Simulation summary

With HSE12s, we obtain for CN5NbTi5 in P3m1 a density of states within about 0.4 eV of the Fermi level of 0.298 states/eV per atom.

With DFT (PBEsol), we obtain for substitutional nickel on the gold site (NiAu) (site 2 of 2) in Au4S3Tl2 in Pmmn (1 out of 16) a substitution energy of 0.69 eV.

Calculations on Pb4S4SnTe (11-20) in R3m (8.5 Å thick layer) with rSCAN (remark: doubtful: the cells may differ in a second way, such as a distortion that only some of them made, so their differences needn't come from the stated change) yield a calculated band gap of 1.30 eV.

With rev-vdW-DF2, we obtain for Si substituting for C in TiNb2C2 in C2/c (1 in 12) a density of states within about 0.4 eV of the Fermi level of 0.548 states/eV per atom.

With hybrid DFT (HSE06), we obtain for substitutional tungsten on the molybdenum site (WMo) (next to 3 S and 3 Se) in MoS3SeTa in P1 (1 out of 4) (remark: doubtful: it includes the strain energy of another functional's geometry) a substitution energy of 0.23 eV.

With DFT (r2SCAN), we obtain for Ag4CuIn3 (11-20) in P3m1 (7.7 Å thick layer) a work function of 4.13 eV.

Calculations on a neutral Sn-on-Zn antisite (next to 2 Sn and 2 Zn) in Sr2Zn5Sn3 in P4mm (30-atom cell) with DFT (r2SCAN) yield a mean outward shift of the defect site's first shell of neighbours of 0.148 Å and a largest shift of a host atom of 0.173 Å.

With DFT (r2SCAN), we obtain for substitutional aluminum on the boron site (AlB) in AlB2-type yttrium diboride (1 out of 16) a density of states within about 0.4 eV of the Fermi level of 0.309 states/eV per atom.